Calculated properties

With HSE06, we obtain for a copper-on-hafnium substitution in 1T-hafnium disulfide [P$\bar{3}$m1, #164] a nearest-neighbor Cu-S distance (charge state -3) of 2.29 angstrom and an off-center displacement of Cu (charge state -3) of 0.77 angstrom. With HSE06, we obtain for copper in an interstitial position in B1 lead sulfide a nearest-neighbor Cu-S distance (charge state +1) of 2.40 angstrom.